When a surface O atom (bonded to 3 Hf, and to Mo of the adsorbate; 1.1 Å below the adsorbate-free surface's top heavy atom) beside the adsorbed product of the step O-MoCl4* + H2O → O-MoCl3(OH)* + HCl (earlier: MoCl5 binds at O-H and loses Cl as HCl) on hydroxylated monoclinic HfO2(-111), with 2.3 terminal OH and 2.3 bridging OH per nm² (coverage 0.76 per nm²) is calculated with r2SCAN ΔSCF on r2SCAN+rVV10 geometries (remark: its lab check passed, but had no case like this; the product may have lower forms), the BE(O 1s) relative to E_vac of the surface prior to adsorption (single-line experimental calibration) is 535.79 eV, the O 1s relative binding energy (substrate line set to zero) is 0.58 eV, the initial-state part of BE(O 1s) − BE(substrate O 1s) is 0.73 eV and the final-state relaxation term in BE(O 1s) − BE(substrate O 1s) is -0.15 eV.